First-principles data

Q: What does ωB97X-D3(BJ) give for the gas-phase ligand exchange Pt(CH3)3Cp + AlH3 → PtH(CH3)2Cp + AlH2(CH3)?
A: The length of the first reactant's platinum–carbon bond undergoing reaction is 2.05 Å, the Mayer bond order in reactant 1 of the Pt–C bond involved in the reaction is 0.94, the atomic charge of Pt in the first reactant from Hirshfeld population analysis is 0.49 e, the internuclear distance of the reacting Al–H bond in the second reactant is 1.59 Å, the Al-H Mayer BO (reacting bond, reactant 2) is 0.95 and the Hirshfeld atomic charge q(Al) in the second reactant is 0.49 e.

Q: What does harmonic transition-state theory on optB88-vdW//rev-vdW-DF2 give for the reaction (CH3)2NNH2* → N(CH3)2* + NH2* on Ir(111) precovered with 9.7 F per nm² (1.03 nm² cell) (remark: the same calculation in rev-vdW-DF2 missed its lab check on clean surfaces' barriers; the barrier may be too low, as DFT didn't follow the whole path)?
A: The log10(kf/s⁻¹) at 200 °C is 6.1, the log10(kf/s⁻¹) at 300 °C is 7.4, the log10(kf/s⁻¹) at 400 °C is 8.4 and the log10 of the reverse rate coefficient in s⁻¹ per surface site at 300 °C, for unit coverages of the reacting species is 3.3.

Task: estimate the HSE06 on r2SCAN geometries result for the perfect basal screw dislocation in InN (P63mc) (Burgers vector 1/3⟨11-20⟩, line along ⟨11-20⟩, core structure: glide set, reconstructed with a double period, dipole array with cores 17 Å apart) (remark: this method missed its lab check).
Answer: highest occupied electronic state referenced to the bulk valence band edge (bulk Eg = 0.68 eV) 0.62 eV and lowest unoccupied level relative to the bulk VBM (bulk band gap 0.68 eV) 1.01 eV

Task: estimate the r2SCAN with spin–orbit coupling + Boltzmann transport with a constant relaxation time result for Y2AlGe3 (yttrium aluminum germanide) (Pnma) (r2SCAN cell and atomic positions, with c > a > b) (remark: the same calculation in r2SCAN missed its lab check on Hall coefficients for a constant mean free path; a component's sign depends on the scattering that is assumed; so anisotropic that a polycrystal's value can lie far from the mean).
Answer: normal Hall coefficient at 295 K (low field along a, negative for n-type conduction) -4.59 ×10⁻¹⁰ m³/C, weak-field ordinary Hall coefficient at 295 K with the magnetic field along the b axis -0.922 ×10⁻¹⁰ m³/C, low-field ordinary Hall coefficient RH at 295 K for B ∥ c 6.00 ×10⁻¹⁰ m³/C and ordinary ⟨RH⟩ (295 K, B → 0, orientation average) 0.164 ×10⁻¹⁰ m³/C

Task: estimate the ωB97M-V//ωB97X-D3(BJ) result for the gas-phase dissociation CoCl2(SMe2)⁺ → CoCl2 + Me2S⁺ (remark: not checked against measurements; a ground state's spin is unsure).
Answer: dissociation energy at 0 K 0.43 eV

Q: What does r2SCAN+rVV10 give for rock salt Al0.75Sc0.25N with Gd on 8.33% of the cation sites (stress-free, one quasi-random Al32Sc12Gd4N48 cell) (remark: not checked against measurements)?
A: The unit-cell dimension a is 4.274 Å.

Q: What does rev-vdW-DF2 give for dissociation of adsorbed AlH2F into adsorbed AlH2 and an adsorbed F atom on Al-terminated γ-TiAl(110) (remark: this method missed its lab check; a bond is so stretched that an adsorbate may be little more than its pieces)?
A: The forward activation barrier from the adsorbed reactant is 0.61 eV.

Q: What does r2SCAN-D4//ωB97X-D3(BJ) give for the gas-phase reaction HfCpCl3 + HOSiH2OSiH2OH → Hf(OSiH2OSiH2OH)Cl3 + CpH (path: direct proton transfer from the second OH; second reactant: a molecular model of a pair of neighbouring silanols; surface modeled: silica) (remark: not checked against measurements)?
A: The singlet TS enthalpy at 298 K with respect to the isolated reactants (step 1 of 2) is 2.9 kJ/mol.

Q: What does B2GP-PLYP-D3(BJ)//ωB97X-D3(BJ) give for the reaction MoH2Cl2(g) + e⁻ → MoHCl2(g) + H⁻(g) (remark: not checked against measurements)?
A: The thermochemical threshold at 0 K is 1.95 eV.

Task: estimate the r²SCAN result for an O vacancy with added Se near the interface of amorphous SiO2 on amorphous InGaZnO4 (model 2) (1.2 Å into the amorphous InGaZnO4 from interface 1) (remark: one site in one model; the defect moves or rebonds away from this site; a nearby site is lower; a lower structure may be missing; its depth differs with its charge; not checked against measurements).
Answer: passivation reaction energy (negative if exothermic) exchanging atoms with trigonal Se (Fermi level at mid-gap of amorphous InGaZnO4) 0.18 eV and passivation reaction energy ΔE (reactant H2Se, product H2, negative if exothermic), EF at amorphous InGaZnO4 midgap 0.02 eV

Q: What does r2SCAN on HSE06 geometries give for a V_Zn-Hf_In pair in InGaZnO4 (indium gallium zinc oxide) (P2/m) (Ga and Zn ordered in rows, charge 0, spin 1/2, on the In site with 6 O at a mean 2.19 Å, about C1 symmetry, nucleus: Hf with 7 O at 2.00 to 2.44 Å, part of the defect, 4.31 Å from the atom with the most spin) (remark: this charge is never the stable one; the isotropic part lacks core polarization)?
A: The isotropic hyperfine coupling constant of ¹⁷⁷Hf is -0.91 MHz and the ¹⁷⁷Hf dipolar HFC A_dip (A∥ = A_iso + 2A_dip) is 0.13 MHz.

Q: What does r²SCAN give for a Nb_W-N_Se pair in 2H-WSe2 (2H polytype, at the measured lattice, charge 0, Cs symmetry, atom: the defect's N, with 2 W and 1 Nb as neighbours)?
A: The highest single-atom vibrational wavenumber with all other atoms frozen is 597 cm^-1, the Einstein wavenumber along the intermediate principal axis (all other atoms fixed) is 566 cm^-1 and the lowest vibrational wavenumber from the single-atom partial Hessian (all other atoms frozen) is 551 cm^-1.

Task: estimate the r2SCAN+rVV10 with PBEsol's Born charges and ε∞ result for perovskite SrTiO3 with 1 Hf for Ti in 4 formula units ((001) film at -2% biaxial strain, space group P4, pseudocubic axes a ≤ b, single domain at 0 K and fixed strain) (remark: this method missed its lab check; for one orientation of the dopants; the cell is polar, so this may be a frozen ferroelectric's response; omits the quantum motion that keeps real SrTiO3 non-polar).
Answer: isotropic average of the static dielectric tensor 75.8, static εr perpendicular to the film surface 40.0, total (electronic + ionic) dielectric constant along a 93.7, b-axis static k value 93.7 and c-axis static dielectric constant 40.0

Task: estimate the r2SCAN + T-matrix and Boltzmann transport result for the point defect H_i in zinc-blende Ge0.5Si0.5 (ordered approximant, net defect charge +1 e, 1×10²⁶ defects/m³, e-ph scattering omitted) (remark: this method missed its lab check on dopants that give free carriers; the real, disordered material conducts heat much less well; rough, as an atom is too loosely held to be harmonic).
Answer: lattice thermal conductivity κL at 200 K 128 W/(m·K), lattice thermal conductivity κL at 400 K 68.2 W/(m·K) and lattice thermal conductivity κL at 600 K 47.3 W/(m·K)

Task: estimate the ωB97X-D3(BJ) result for gaseous Zr(OH)3⁻ (singlet, anion of: trihydroxozirconium).
Answer: zero-point energy 0.945 eV, lowest normal-mode frequency (harmonic) 80 cm^-1 and highest harmonic vibrational frequency 3985 cm^-1

Task: estimate the ωB97M-V//r2SCAN+rVV10 result for MoO2Cl2 on Si(100)-(2×1) with each dimer atom capped by a single F (molecular adsorption, coverage 0.85 nm⁻²) (remark: not checked against measurements; a bond of the surface opens).
Answer: binding energy to the surface (negative if bound) -0.98 eV

Q: What does r²SCAN give for a Zn atom (bonded to 4 O at 1.92 to 2.06 Å) in amorphous In-Ga-Zn oxide (In:Ga:Zn = 10:1:1) (defect-free, quenched sample 2) (remark: such values missed their lab check; a learned potential made the glass)?
A: The nuclear quadrupole coupling constant C_Q of ⁶⁷Zn is 20.7 MHz and the electric field gradient asymmetry parameter is 0.69.

Task: estimate the HSE result for V_N near the interfaces of SiO2 on polar-terminated GaN (interface 1 (SiO2 on Ga-polar GaN(0001)), 1.3 Å into the GaN) (remark: one site in one model; one charge is only metastable; this method missed its lab check).
Answer: ε(-2/-3) − E_VBM, GaN 4.22 eV

Task: estimate the GGA-PBEsol result for a single O adatom on Pd(111) (remark: the same calculation in r2SCAN+rVV10 missed its lab check on barriers).
Answer: activation energy for adatom hopping along the easiest direction 0.609 eV

Q: What does HSE give for SrPd5 (P6/mmm) (r2SCAN structure)?
A: The G/A (ballistic) across (0001) is 0.770 ×10¹⁵ S/m², the G/A (ballistic) across (10-10) is 0.525 ×10¹⁵ S/m², the G/A (ballistic) across (11-20) is 0.527 ×10¹⁵ S/m² and the G/A (ballistic) across (10-11) is 0.739 ×10¹⁵ S/m².

Q: What does r2SCAN+rVV10 give for near-interface trivalent silicon (two N back bonds, one O back bond), Si2N2O on Si(001) (3.4 Å into the amorphous Si2N2O from interface 2, total charge 0, reaction: Si-H + HF → Si-F + H2) (remark: one path at one site in one model; not checked against measurements)?
A: The Ea,rev is 2.18 eV.

Task: estimate the PBEsol (partly with r2SCAN force constants) + T-matrix and Boltzmann transport result for the point defect Na_C in 4H-SiC (4H, C(h) site, q = +3, Na off-site in an interstitial-vacancy-like geometry, no phonon-carrier scattering, n_def = 1e20 cm⁻³) (remark: the same calculation in r2SCAN missed its lab check on dopants that give free carriers; the defect's scattering is probably a little low; from a small supercell, whose images affect the defect strongly; rough, as a distortion around the defect is nearly unstable).
Answer: average rate of phonon scattering by defects at 2 THz 4.0 ns⁻¹, average rate of phonon scattering by defects at 3 THz 370 ns⁻¹, average rate of phonon scattering by defects at 4 THz 180 ns⁻¹, average rate of phonon scattering by defects at 6 THz 56 ns⁻¹, average rate of phonon scattering by defects at 8 THz 160 ns⁻¹ and average rate of phonon scattering by defects at 12 THz 160 ns⁻¹

Task: estimate the r2SCAN+rVV10 result for EtNH2 adsorbed on bare Ru(0001) (molecular adsorption, coverage 0.99 nm⁻²).
Answer: shortest bond from adsorbate N to surface Ru 2.19 Å and largest change in carbon-nitrogen bond length on adsorption 0.016 Å

Task: estimate the RPBE on rescaled r2SCAN geometries result for a freestanding 0.68-nm-thick (110)-oriented thin film of MoSi2 (molybdenum silicide) (I4/mmm) (slab of 3 atomic layers, ordered F adlayer (5.6 atoms/nm²) on the top surface) (remark: this method missed its lab check on elements' work functions).
Answer: WF (avg. of top and bottom faces) 4.76 eV